Computed values

An O atom (bonded to 3 In and 1 Zn; 2.96 Å from the defect) at an O vacancy holding one H (charge +1; as H on metal; the missing O was bonded to 1 In and 3 Zn; nearest metals Zn at 1.9 Å, Zn at 2.3 Å, In at 2.6 Å, Zn at 2.9 Å and Ga at 3.2 Å) in amorphous InGaZnO₄ quenched at 270 K/ps was studied in r²SCAN (remark: not checked against measurements; a learned potential made the glass; includes a lasting rearrangement of the glass; without the cell's charged background, about 0.2 eV higher per unit of positive charge; with the core hole its sign may differ), where its O 1s binding energy shift without final-state effects, relative to the O average in the defect-free film equals -0.11 eV and its initial-state O 1s core-level shift (CLS) from the same atom's binding energy in the pristine structure equals 0.06 eV.
EtOH adsorbed on bare rutile TiO2(110) (not dissociated, surface concentration 0.87E14 cm-2) was studied in HSE06-D3//r2SCAN+rVV10 (remark: depends on the slab's thickness), where its ΔE_ads (negative means binding) equals -1.46 eV.
the gas-phase reaction HfPh(NMe2)3 → Hf(NMe2)3 + Ph was studied in PBE0-D3(BJ) (remark: not checked against measurements), where its bond dissociation enthalpy at 298 K equals 367.5 kJ/mol and its entropy of reaction at 298 K and 1 bar equals 177 J/(mol K).
the gas-phase dissociative ionization e⁻ + ZnMe(NC4H8) → ZnMe + NC4H8⁺ (rearranged) + 2 e⁻ (ligand: pyrrolidino) was studied in r2SCAN-D4//ωB97X-D3(BJ) (remark: not checked against measurements), where its thermochemical threshold at 0 K equals 8.09 eV.
Within RPBE, Al2O3 (R-3c) (corundum-type structure, in hydrostatic tension) is found to have a hydrostatic tensile stress at a mean linear strain of 0.8% of 4.99 GPa, a hydrostatic tensile stress at a mean linear strain of 2% of 11.5 GPa, a hydrostatic tensile stress at a mean linear strain of 4% of 20.3 GPa, a hydrostatic tensile stress at a mean linear strain of 6% of 26.8 GPa and a hydrostatic tensile stress at a mean linear strain of 8% of 31.5 GPa.
Within PBEsol on r2SCAN+rVV10 geometries, perovskite-type CaTiO₃ with 2 Ta on the Ti sublattice and 1 vacancy on the Ca sublattice per 8 formula units (most stable configuration found, fully relaxed, P1 symmetry, pseudocubic a ≤ b ≤ c) (remark: this method missed its lab check) is found to have an ε_∞,aa of 5.89, an optical dielectric constant along the b axis of 5.82 and a high-frequency dielectric constant along c of 5.76.
Within ωB97M(2)//PBE0-D3(BJ), the gas-phase reaction [ZnMe(OiPr)]2 → 2 ZnMe(OiPr) (remark: not checked against measurements) is found to have a ΔH_298K of dissociation of 156.9 kJ/mol.
The reaction Y-O + H2O → Y-OH + H-O of one molecule with one Y-O bond in amorphous phase of Y₂Si₂O₇ (at one 2.39 Å bond picked for a low transition state, with the attacked Y bonded to 8 O, and the leaving O to 1 Si and 2 Y at angles of 92° and 112° to the bond, in the product) was studied in r2SCAN+rVV10 (remark: a learned potential made the glass; other bonds change too; the molecule falls apart with no barrier), where its interatomic distance from the attacked Y center to the leaving-group O equals 3.22 Å, its interatomic distance from the attacked Y center to the O of the reacting molecule equals 2.28 Å, its separation between the incoming molecule's O and the transferred H equals 1.43 Å and its distance of the transferred hydrogen atom from the leaving oxygen atom equals 1.04 Å.
TeHCl⁺ → TeCl⁺ + H (gas phase) was studied in ωB97M-V//ωB97X-D3(BJ) (remark: not checked against measurements), where its fragmentation energy at 0 K equals 2.52 eV.
Within r²SCAN, cubic nickel monoaluminide (Pm3̄m, No. 221) (hydrostatic tensile loading) is found to have a min. phonon freq. (8% avg. linear strain, small-supercell q-points, excl. Γ acoustic modes, imaginary if < 0) of 1.26 THz.
the gas-phase dissociative ionization e⁻ + Ru(CO)3(thf) → Ru(CO)3 + THF⁺ + 2 e⁻ (thf: tetrahydrofuran) was studied in B2GP-PLYP-D3(BJ)//ωB97X-D3(BJ) (remark: not checked against measurements), where its thermochemical threshold at 0 K equals 10.77 eV.
Bi on Si's site in beta-Si3N4 (P63/m) (net spin 0 μB at charge +1 and 1 μB at charge 0) was studied in HISS (remark: one charge is never the lowest (negative U)), where its mass-weighted atomic displacement between the relaxed +1 and 0 charge states equals 1.34 amu^½ Å and its largest atom displacement on changing charge state, +1/0 equals 0.14 Å.
Within scalar-relativistic ωB97M-V, a single gas-phase pair of neutral S and Ga atoms (lowest-lying state found, measured from the free-atom dissociation limit) (remark: not checked against measurements) is found to have a two-body interaction energy at 0.2 Å separation of 9370.2 eV, a two-body interaction energy at 0.25 Å separation of 5838.9 eV, a two-body interaction energy at 0.3 Å separation of 3775.0 eV, a two-body interaction energy at 0.35 Å separation of 2540.5 eV, a two-body interaction energy at 0.4 Å separation of 1783.0 eV and a two-body interaction energy at 0.45 Å separation of 1300.0 eV.
Interstitial O (Oᵢ) in α-quartz silica (P3₂21, No. 154) (total magnetization (μB): 1 for q = +1, 0 for q = 0, metastable minimum for q = +1) was studied in r²SCAN, where its mass-weighted atomic displacement between the relaxed +1 and 0 charge states equals 2.92 amu^½ Å and its largest atom displacement on changing charge state, +1/0 equals 0.36 Å.
Within ωB97X-D3(BJ), gaseous TaI (name: tantalum monoiodide) (remark: a ground state's spin is unsure) is found to have a Hirshfeld charge of the tantalum atom of 0.18 e, a Hirshfeld charge of the iodine atom of -0.18 e, a net Hirshfeld spin population at the Ta site of 3.87 and a net Hirshfeld spin population at the I site of 0.13.
Within r²SCAN, an O atom (bonded to 1 Ga and 2 Zn; 2.79 Å from the defect) at an O vacancy holding one H (charge -1; as H on metal; the missing O was bonded to 2 Ga and 1 Zn; nearest metals Ga at 1.6 Å, Ga at 1.7 Å, Zn at 2.1 Å, Zn at 2.6 Å and Zn at 3.5 Å) in amorphous oxide of Ga and Zn in the atomic ratio 1:2 (remark: such values missed their lab check; a learned potential made the glass; metals trap two of the electrons, and in HSE06 such forms are almost never as stable as charge +1) is found to have a ¹⁷O C_Q of 4.75 MHz and a η_Q of 0.81.
one Rh atom on suspended monolayer 1H-MoS₂ where the two S atoms of one column are both exchanged for O was studied in HSE06+rVV10 on r2SCAN+rVV10 geometries (remark: the same calculation in r2SCAN+rVV10 missed its lab check), where its penetration transition-state energy vs. free atom equals 0.87 eV and its energy relative to an adatom on the pristine sheet at the transition state for passing through equals 3.51 eV.
aqueous [Ni(C7H5O2)(H2O)5]⁺ (octahedral, triplet, ligand bound by 1 carboxyl O; ligand, in any protonation state: benzoate) was studied in ωB97M-V/SMD//B3LYP-D4 with 12 explicit outer waters, where its total intrinsic atomic orbital (IAO) charge on the outer waters equals 0.34 e.
Within rev-vdW-DF2, the band of the umbrella of CH3 bonded to N (3 modes per cell) at the reacting site after the step Si-H* + Hf(NEtMe)4 → Si-Hf(NEtMe)3* + HNEtMe on H-passivated Si(100)-2×1 surface made up of H–Si–Si–H dimers (simulation cell of 1.2 nm²) (remark: the product may have lower forms) is found to have an intensity-weighted harmonic frequency ΣI_iω_i/ΣI_i of 1396 cm^-1.
Within PBE0-D3(BJ)/SMD//B3LYP-D4 with 12 explicit outer waters, the aqueous half-reaction [MnO4]⁻ + H⁺ + e⁻ ⇌ [MnO3(OH)]⁻ (remark: the method's mean absolute error on like measurements is 0.19 V; a relaxation didn't converge) is found to have a standard reduction potential vs. SHE of 1.54 V.
Within PBEsol on r2SCAN geometries, the embedded four-layer slab with cubic stacking on (0001) in hexagonal titanium (P6₃/mmc, No. 194) (upper and lower faces combined) (remark: not checked against measurements) is found to have a planar fault energy of 572 mJ/m².
An Al-on-Hf substitution (Al_Hf) in orthorhombic hafnium oxide (Pca2₁, No. 29) (charge 0, spin 1/2, about C1 symmetry, nucleus: O with 1 Al at 1.97 Å and 2 Hf at 2.36 to 2.44 Å, with the most spin) was studied in HSE (remark: a lower, rearranged state exists; the electron may be partly the host's own), where its site-projected net spin of p character (PAW sphere) equals 0.667 electrons.
Within a mean-field microkinetic model on RPBE//rev-vdW-DF2 (worse than guessing on published processes), thermal ALD of ruthenium on Ru(0001) with Ru(CO)₅ as the precursor, followed by CH₃CH₂I and then H₂ (doses: 10 Pa for 2 s then 100 Pa for 10 s then 100 Pa for 10 s, with 5 s purges) (remark: this model missed its lab check; the model has no sink for the precursor's carbon, so any that stays limits growth; unlimited, CVD-like growth from an endless supply of gas, with solid C favoured) is found to have a net GPC (Ru, 100 °C) of 670 atoms/nm², a net GPC (Ru, 200 °C) of 110000 atoms/nm², a net GPC (Ru, 300 °C) of 140000 atoms/nm² and a net GPC (Ru, 400 °C) of 130000 atoms/nm².
gaseous Ga(NH2)2⁻ (singlet, anion of: diamidogallium) was studied in ωB97X-D3(BJ), where its center-to-ligand Ga-N separation equals 1.953 Å and its N-Ga-N bond angle equals 95 degrees.
Within DFT-LDA, rocksalt-structured AlN with substitutional Yb at a cation fraction of 16.7% (fully relaxed, single Al₄₀Yb₈N₄₈ SQS) (remark: not checked against measurements) is found to have a unit-cell parameter a of 4.170 Å.
Hf₀.₅Zr₀.₅O₂:(Ge,Ti) in the polar Pca2₁ phase, on 6.25% and 6.25% of cation sites respectively (fully relaxed, single Hf₁₄Zr₁₄Ge₂Ti₂O₆₄ SQS) was studied in DFT-LDA (remark: not checked against measurements; uncertain, as one strain is very soft), where its bulk modulus (Voigt–Reuss–Hill average) equals 200 GPa and its Hill shear modulus, G_H equals 100 GPa.
a ligand-transfer intermediate in the gas-phase reaction Rh(CH₂CHCH₂)(CO)₂ + SiH₂Cl₂ → RhCl(CO)₂ + SiH₂ClCH₂CHCH₂ (S = 0, has the new Rh–Cl bond and the Rh–C bond to be cleaved, lacks the other reacting bonds) was studied in PW6B95-D3(BJ)//ωB97X-D3(BJ) (remark: not checked against measurements), where its enthalpy relative to the separated reactants at 298 K equals 24.8 kJ/mol.
Within DFT-LDA, wurtzite GaN with Gd on 16.7% of the cation sites ((0001) film at -2% biaxial strain, one quasi-random Ga40Gd8N48 cell, single domain) (remark: not checked against measurements) is found to have an elastic constant C11 of 305 GPa, an elastic constant C12 of 155 GPa, an elastic constant C13 of 126 GPa, an elastic constant C33 of 324 GPa and an elastic constant C44 of 65 GPa.
Within r2SCAN+rVV10//rev-vdW-DF2, an adlayer of MoCp on Si-terminated tetragonal MoSi2(112) (A = 1.24 nm²) (remark: not checked against measurements) is found to have a mean reaction energy per adsorbate for forming the adlayer from Mo(s), CH₄(g) and H₂(g), at 0.8 nm⁻² of 3.82 eV, a mean reaction energy per adsorbate for forming the adlayer from Mo(s), CH₄(g) and H₂(g), at 1.6 nm⁻² of 3.84 eV, a mean reaction energy per adsorbate for forming the adlayer from Mo(s), CH₄(g) and H₂(g), at 2.4 nm⁻² of 3.95 eV, a mean reaction energy per adsorbate for forming the adlayer from Mo(s), CH₄(g) and H₂(g), at 3.2 nm⁻² of 4.00 eV and a mean reaction energy per adsorbate for forming the adlayer from Mo(s), CH₄(g) and H₂(g), at 4.0 nm⁻² of 4.67 eV.
the reaction Cu(iPr-amd)* → Cu(CH3CH(CH2)NC(CH3)NCH(CH3)CH3)* + H* on Al-terminated θ-CuAl2(001) precovered with 3.8 CH3 per nm² (1.83 nm² cell, iPr-amd: N,N'-diisopropylacetamidinate) was studied in harmonic transition-state theory on rev-vdW-DF2 (remark: this method missed its lab check on clean surfaces' barriers; the surface itself rearranges; the layer rearranges into a lower form than its reference; the search may have missed a lower arrangement of the layer; may be too fast, as any rise to the separated fragments isn't counted), where its 200 °C forward rate constant, log10(k/s⁻¹) equals -4.8, its 300 °C forward rate constant, log10(k/s⁻¹) equals -1.8 and its 400 °C forward rate constant, log10(k/s⁻¹) equals 0.3.
chlorine at the coincidence-lattice interface of copper (111) with the nitrogen-terminated (111) face of TiN (one solute per 0.66 nm² of interface, lattice-matched at 4:3 surface cells with a 30° twist, mismatch strain of -2.4% and -2.4% taken up by TiN) was studied in GGA-PBEsol (remark: not checked against measurements; an idealized interface, with no sites tried inside the TiN), where its E_seg,min (from a bulk Cu substitutional site, negative if bound) equals -0.30 eV.
Within r2SCAN+rVV10, a C interstitial (Cᵢ) in wurtzite cadmium selenide (P6₃mc, No. 186) is found to have a Bader charge of the C atom in charge state +3 of -0.60 e, a Bader charge of the C atom in charge state +2 of -0.59 e, a Bader charge of the C atom in charge state +1 of -0.71 e and a Bader charge of the C atom in charge state 0 of -0.80 e.